First-principles data

Ga3Al2As3Sb2 (I-4m2) (under an applied pressure of 1.5 GPa) was studied in CHGNet 0.3.0+D3(BJ) (machine-learned potential), where its lowest zone-centre optic mode frequency (negative when imaginary) equals 21.23 cm^-1.